Computed values

crystal; symmetry; system; method; V_rel(pair) − ΣV_rel(isolated defects) [Å3]; maximum displacement d_max of the host atoms [Å]; Bader charge on Ru [e]; nearest Ru–Cu separation [Å]; distance of the ruthenium atom from its nominal lattice position [Å]; Bader charge on H [e]
Cu; Fm-3m; Ru-H pair (Ru on Cu's site and interstitial H), 108-site supercell, 4.01 Å apart, sharing 1 host neighbour, H beside 6 Cu; DFT-r2SCAN; 0.1; 0.05; -0.26; 2.54; 0.01; -0.28